DFT results

Q: What does r²SCAN+rVV10 give for SnIn2MgP4 in No. 121?
A: The density is 4.10 g/cm³, the energy above competing phases is 0 meV/atom and the cohesive energy is 3.47 eV/atom.

Task: estimate the r2SCAN meta-GGA result for GaNi11Ge6O24 in No. 164.
Answer: density 6.07 g/cm³, energy above competing phases 39 meV/atom, cohesive energy 4.96 eV/atom and states at Fermi level 0.14 per eV per atom